DFT results

HSE06 predicts that a near-interface Ga vacancy, SiO2 on (1-100) GaN (3.4 Å into the GaN from interface 2, site bonded to 4 N) (remark: one site in one model; this method missed its lab check) has an isotropic N-14 hyperfine coupling of the atom with the most spin (charge state 0) of 12.7 MHz.
HSE06 gives N on O's site near the interface of amorphous HfO2 on amorphous InGaZn4O7 (0.7 Å into the amorphous HfO2 from interface 2, at a site bonded to 3 Hf) (remark: one site in one model; this method missed its lab check) an isotropic N-14 hyperfine coupling of the atom with the most spin (charge state +2) of 17.8 MHz.
HSE06 predicts that model 2 of the a-HfO2/a-SiO2 interface with a nearby O vacancy and added N (1.0 Å into the a-HfO2 from interface 1) (remark: one site in one model; this method missed its lab check) has an isotropic N-14 hyperfine coupling of the atom with the most spin (charge state +2) of 35.2 MHz.